Calculated properties

When a 2D slab of ScSb3SeTe5 (space group Cm) (1-layer) is calculated with LDA (remark: doubtful), the ionization energy is 4.83 eV.
We ran LDA (VWN) on a slab model of the (110) surface of aluminium (thickness ≈ 10 Å, Cu substituted for the outermost Al) and found that its density of states within about 0.2 eV of the Fermi level is 0.331 states/eV per atom.